Calculated properties

When GeH4 adsorbed on bare Al(111) (coverage 0.91 per nm², intact) is calculated with r2SCAN+rVV10, the shortest nonbonded distance from adsorbate Ge to surface Al is 4.12 Å and the largest change in Ge-H bond length on adsorption is 0.005 Å.